First-principles data

When the (11-20) face of VWTaC3 (No. 156) (4.6 Å thick film) is calculated with r2SCAN, the nearest-neighbor distance averaged over all atoms is 2.074 angstrom, the slab thickness between the outermost nuclei is 3.252 angstrom and the smallest interatomic separation is 1.979 angstrom.